formula, symmetry, method, B_0 [GPa]
monoclinic HfTa2O3(PO4)2F2, P2_1, r2SCAN+rVV10, 51
trigonal Ti2NCl2, P-3m1, r²SCAN, 46
NaAgMgSiO4, Pc, r2SCAN+rVV10, 98
orthorhombic NiOsIr, Imm2, r²SCAN, 349
Mg2Cd2Te3Se, C2, r2SCAN+rVV10, 43
Y3O4F, R-3m, r²SCAN, 148
Li5Zn2N3, R3m, r²SCAN, 88
hexagonal VB3, P6_3/mmc, r²SCAN, 277
hexagonal ordered AlAs0.25P0.75, P6_3mc, r²SCAN, 86
cubic Ca15HgO16, Im-3m, r²SCAN, 117
cubic ordered ScAs0.5P0.5, Fd-3m, r²SCAN, 97
orthorhombic Re2Mn4Fe8Si4Bi5, Cmmm, r²SCAN, 71